First-principles data

- half-Heusler TiNiGe (F-43m), at 12 GPa: GW (G₀W₀@PBE) calculated E_g (direct) 2.182 eV
- brucite MgH2O2 (P-3m1): hybrid DFT (HSE06) calculated E_g (direct) 6.411 eV
- tetragonal AlPO4 (I-4), pressurized to 8 GPa: HSE06@PBE calculated E_g (direct) 8.523 eV
- rocksalt MgSe (Fm-3m): DFT (LDA) calculated E_g (direct) 2.595 eV [expt.: MgSe (zinc blende, F-43m): band gap 4.05 eV (300 K)]